the second transition state in the aqueous cleavage of the Ge-Si bond of GeH(SiH3)2-SiH3 (a cluster model of SiGe) by HF with H3O⁺, 3 further explicit waters, etchant at 1 mol/L, its parts already together, dissociative path; at this point: Ge-F forms by B3LYP-D4/C-PCM -> length of the Ge–Si bond to the leaving group 3.368 Å, imaginary frequency magnitude 135 cm^-1, incipient Ge–F bond length 2.451 Å, angle θ between the incipient bond and the bond to the leaving group (LG) 55 °
TS1 for aqueous H2O2 oxidation of the Ge-Si bond in the SiGe cluster GeH2(SiH3)-SiH3, 2 further explicit waters, etchant at 1 mol/L, multistep oxidation; at this point: Si-O forms and 2 H transfers by B3LYP-D4/C-PCM -> length of the Ge–Si bond to the leaving group 2.417 Å, imaginary frequency magnitude 138 cm^-1